First-principles data

RbCeCu2P2 [P-3m1] was studied in r²SCAN, where its Ce 5d partial density of states at the Fermi level per eV per Ce atom equals 0.14, its Ce 4f partial density of states at the Fermi level per eV per Ce atom equals 1.35, its Cu 3d partial density of states at the Fermi level per eV per Cu atom equals 0.025 and its P 3p partial density of states at the Fermi level per eV per P atom equals 0.041. ZnNi6V [P4/mmm] was studied in r²SCAN, where its V 3d partial density of states at the Fermi level per eV per V atom equals 0.36, its Ni 3d partial density of states at the Fermi level per eV per Ni atom equals 0.68 and its Zn 3d partial density of states at the Fermi level per eV per Zn atom equals 0.008. Within r²SCAN, Ru2Ba2Ge2N [C2/m] is found to have a Ba 5d partial density of states at the Fermi level per eV per Ba atom of 0.32, a Ru 4d partial density of states at the Fermi level per eV per Ru atom of 0.59, a Ge 4s partial density of states at the Fermi level per eV per Ge atom of 0.014, a Ge 4p partial density of states at the Fermi level per eV per Ge atom of 0.26 and a N 2p partial density of states at the Fermi level per eV per N atom of 0.21. Within r²SCAN, K3Ag2MgF9 [P4/mmm] is found to have an Ag 4d partial density of states at the Fermi level per eV per Ag atom of 0.90 and a F 2p partial density of states at the Fermi level per eV per F atom of 0.14.